Simulation summary

Within a mean-field microkinetic model on optB88-vdW//rev-vdW-DF2 (worse than guessing on published processes), thermal ALD of Ni on Ni(111) cycling Ni(dmap)2 (step 1), HI (step 2) and H2 (step 3) (doses: 10 Pa for 2 s then 100 Pa for 10 s then 100 Pa for 10 s, with 5 s purges, dmap: 1-dimethylamino-2-propoxide) (remark: this model missed its lab check; the model has no sink for the precursor's carbon, so any that stays limits growth; self-limited growth) is found to have a net Ni gain per ALD cycle at a substrate temperature of 200 °C of 17 atoms/nm² and a net Ni gain per ALD cycle at a substrate temperature of 300 °C of 17 atoms/nm².